DFT results

[PBEsol] Sr3Ca5 [R-3m]: lowest optical phonon frequency at Γ (imaginary shown as negative) = 22.38 cm^-1
[PBEsol] rhombohedral Mg2Cd3STe4 [R3m]: lowest optical phonon frequency at Γ (imaginary shown as negative) = 20.66 cm^-1
[PET-MAD-S 1.6 (machine-learned potential)] tetragonal W4Rh5Zn [P4/mmm]: lowest optical phonon frequency at Γ (imaginary shown as negative) = 49.62 cm^-1
[MACE-MPA-0 (machine-learned potential)] tetragonal Y2Rh2Au [P4/mbm]: lowest optical phonon frequency at Γ (imaginary shown as negative) = 50.81 cm^-1
[PET-OMAD-S (machine-learned potential)] tetragonal Hf4Ru3Ir [I4/mmm]: lowest optical phonon frequency at Γ (imaginary shown as negative) = 90.02 cm^-1
[rVV10] monoclinic Hf4TiSSe9 [Cm]: lowest optical phonon frequency at Γ (imaginary shown as negative) = -130.0 cm^-1
[PBEsol] trigonal Rb2AgRhCl6 [P-3m1]: lowest optical phonon frequency at Γ (imaginary shown as negative) = 47.92 cm^-1
[PBEsol] trigonal BaMgAu2Zn2 [P-3m1]: lowest optical phonon frequency at Γ (imaginary shown as negative) = 51.18 cm^-1
[PBEsol] hexagonal CsMo3Te3 [P63/m]: lowest optical phonon frequency at Γ (imaginary shown as negative) = 38.03 cm^-1
[PBEsol] tetragonal TaPd5Al4 [P4/mmm]: lowest optical phonon frequency at Γ (imaginary shown as negative) = 59.49 cm^-1
[PET-OMat-S (machine-learned potential)] monoclinic IrPdSi2 [P21/m]: lowest optical phonon frequency at Γ (imaginary shown as negative) = 82.59 cm^-1
[SevenNet-l3i5 (machine-learned potential)] Cr8Ru5 [R-3m]: lowest optical phonon frequency at Γ (imaginary shown as negative) = 73.16 cm^-1
[PBEsol] orthorhombic RuNi5 [Pmmn]: lowest optical phonon frequency at Γ (imaginary shown as negative) = 96.53 cm^-1
[PET-MAD-S 1.6 (machine-learned potential)] monoclinic Au2Ag8Zn [C2/m]: lowest optical phonon frequency at Γ (imaginary shown as negative) = 58.91 cm^-1
[PET-OMAD-S (machine-learned potential)] tetragonal InAl4PSb4 [I-4]: lowest optical phonon frequency at Γ (imaginary shown as negative) = 62.68 cm^-1
[PBEsol] tetragonal Ag2ZnSiO4 [I-4]: lowest optical phonon frequency at Γ (imaginary shown as negative) = 27.04 cm^-1
[PBEsol] monoclinic Y8RuCu2 [C2/m]: lowest optical phonon frequency at Γ (imaginary shown as negative) = 45.59 cm^-1
[PET-MAD-S 1.6 (machine-learned potential)] cubic RuRhAlSi [F-43m]: lowest optical phonon frequency at Γ (imaginary shown as negative) = 212.2 cm^-1
[PBEsol] monoclinic Zr4ZnIn [C2/m]: lowest optical phonon frequency at Γ (imaginary shown as negative) = 84.60 cm^-1
[PBEsol] tetragonal ordered Mg0.5Zn0.5Sc [P4mm]: lowest optical phonon frequency at Γ (imaginary shown as negative) = 126.2 cm^-1
[PET-OMat-S (machine-learned potential)] tetragonal Ir3Co4Pt [P4mm]: lowest optical phonon frequency at Γ (imaginary shown as negative) = 59.44 cm^-1
[PET-OMat-S (machine-learned potential)] hexagonal Ca2Ag [P-62m]: lowest optical phonon frequency at Γ (imaginary shown as negative) = 50.14 cm^-1
[SevenNet-l3i5 (machine-learned potential)] hexagonal Ca6NiSb2 [P-62m]: lowest optical phonon frequency at Γ (imaginary shown as negative) = 53.78 cm^-1
[EAM (force field)] tetragonal Ta5Mo4Pt [P4/mmm]: lowest optical phonon frequency at Γ (imaginary shown as negative) = 49.64 cm^-1